Simulation summary

| compound | space group | case | theory | result | lab value |
|---|---|---|---|---|---|
| Li2MgNiF7 | Imma | - | PBE+U | length of lattice vector a 7.181 Å; cell parameter along the b axis 10.17 Å; length of lattice vector c 6.953 Å | - |
| AuCuSn2 | P-3m1 | +3% biaxial strain in the (0001) plane | DFT (PBEsol) | length of lattice vector a 4.352 Å; length of lattice vector c 15.56 Å; D_calc 9.721 g/cm3; avg. NN distance rNN 2.671 Å; shortest center-to-vertex distance in the Au coordination polyhedron 2.575 Å; first-shell Au bond distance (max.) 2.879 Å | - |
| TaW2MoP4 | Cm | - | DFT (PBEsol) | length of lattice vector a 14.04 Å; cell parameter along the b axis 3.221 Å; length of lattice vector c 5.603 Å; D_calc 10.98 g/cm3; avg. NN distance rNN 2.447 Å; interaxial angle β in the conventional cell 113.5 deg | - |
| PbBr2 | P4_2/mnm | +0.5% biaxial strain in the (001) plane | DFT (PBEsol) | length of lattice vector a 7.085 Å; length of lattice vector c 4.486 Å; D_calc 5.412 g/cm3; avg. NN distance rNN 3.007 Å; shortest center-to-vertex distance in the Br coordination polyhedron 3.007 Å; first-shell Br bond distance (max.) 3.007 Å | unstrained PbBr2 (Pnma): density 6.68 g/cm³ |